1. monoclinic Cu₄Zn₂Si₂Se₇S (Pm): TM electron effective mass 0.14 m₀
2. monoclinic BeCd₃Te₃S (Cm): MS1 electron effective mass 0.13 m₀
3. tetragonal Cs₂SrZnBi₂ (P4̄m2): DFT-HSE06 electron effective mass 0.10 m₀
4. monoclinic K₆Ag₂IBr₃ (C2): DFT-PBEsol (remark: doubtful) electron effective mass 0.76 m₀
5. Hf3S5Te (R3): r2SCAN+D3(BJ) electron effective mass 0.59 m₀
6. triclinic SiGeSe₄O₁₂ (P1̄): DFT-r2SCAN (remark: doubtful) electron effective mass 1.41 m₀
7. rhombohedral Mg₇Se₂Te₅ (R3m): DFT-PBEsol electron effective mass 0.20 m₀
8. orthorhombic CsCN (cesium cyanide) (Pmmn): DFT-PBEsol (remark: doubtful) electron effective mass 1.01 m₀
9. rhombohedral InAlO₃ (R3m): PBEsol+D3(BJ) electron effective mass 0.26 m₀
10. rhombohedral CsBiTe₂ (R3̄m): DFT-PBEsol electron effective mass 0.14 m₀
11. rhombohedral Pb₃SnTe₄ (R3̄m): DFT-r2SCAN (remark: doubtful) electron effective mass 0.15 m₀
12. cubic LiZrPtIn (F4̄3m): DFT-PBEsol electron effective mass 1.41 m₀